Crystal & System & Method & Remark & ¹¹⁵In C_Q [MHz] \\
\hline
amorphous InGaZnO4 with a low mass density of 5.53 g cm⁻³ & In atom (bonded to 6 O; 3.99 Å from the defect) at an O vacancy holding two H (charge 0; as two H on metals; the missing O was bonded to 1 In and 2 Ga; nearest metals Ga at 1.6 Å, In at 2.2 Å, Ga at 2.5 Å, Zn at 2.9 Å and Ga at 3.6 Å) & HSE06 on r2SCAN geometries & such values missed their lab check, which had only other elements; a learned potential made the glass & 226 \\